| crystal | symmetry | system | theory | remark | ΔE_sub [eV] |
|---|---|---|---|---|---|
| L12 FePd3 | Pm-3m | Ni substituting for Fe, 1 in 8 | PBEsol | doubtful | 0.36 |
| sulphotsumoite (Bi₃Te₂S) | - | bromine on the sulfur site (Br_S), 1 in 6 | r2SCAN+rVV10 | - | -0.21 |
| PbAg₂Br₄ | C2/m | chlorine on the bromine site (Cl_Br) (2-fold site), 1 in 16 | HSE06 | doubtful: it includes the strain energy of another functional's geometry | -0.12 |
| 6H-BaFeO3 | P63/mmc | Si substituting for O (site 1 of 2), 1 in 18 | PBEsol | doubtful | 2.03 |
| BiCu₂La₅ | I4/mcm | antimony on the bismuth site (Sb_Bi), 1 in 4 | MACE-MPA-0 (machine-learned potential) | - | -0.53 |
| tetragonal AlPt₃ | P4/mbm | lithium on the aluminum site (Li_Al), 1 in 8 | r2SCAN+SOC | doubtful: it includes the strain energy of another functional's geometry | 1.26 |
| anosovite-type Ta₃N₅ | - | ruthenium on the tantalum site (Ru_Ta) (site 2 of 2), 1 in 18 | PBEsol | doubtful | 5.95 |
| 4H-ZnS | P6₃mc | lead on the zinc site (Pb_Zn) (site 1 of 2), 1 in 16 | PET-OMat-S+D3(BJ) (machine-learned potential) | - | 2.06 |
| tetragonal TiMg₂O₄ | - | manganese on the titanium site (Mn_Ti), 1 in 4 | r2SCAN | - | 3.89 |
| ordered Cd₀.₅Zn₀.₅Se | C2 | bismuth on the selenium site (Bi_Se) (next to 1 Cd and 3 Zn), 1 in 18 | r2SCAN | - | 2.99 |
| In₉LaCa₂ | P4/mmm | mercury on the indium site (Hg_In) (site 4 of 4), 1 in 18 | r2SCAN | - | 0.13 |
| 3R-MoS2 | R3m | Se substituting for Mo, 1 in 12 | optB88-vdW | doubtful: it includes the strain energy of another functional's geometry | 6.32 |